DFT results

1. GaP (gallium monophosphide) [F-43m], substitutional In on the Ga site at the P-core 90° Shockley partial, Burgers vector 1/6⟨112⟩, line along ⟨110⟩, glide plane (111), core structure: glide set, with the double-period reconstruction, one defect per 15.4 Å of line: HSE06 on r2SCAN geometries (remark: not checked against measurements; includes the potential of a charged line, which depends on the cell) transition level above the bulk valence band (0/-2, at the core) 1.06 eV